Simulation summary

Task: estimate the LDA result for a (010)-oriented film of CaF2 (thickness t ≈ 8 Å).
Answer: EA 2.84 eV

Task: estimate the AM05 result for Ga4AlAs5 (010) in Cm, No. 8 (slab thickness = 6.1 Å).
Answer: EA 4.61 eV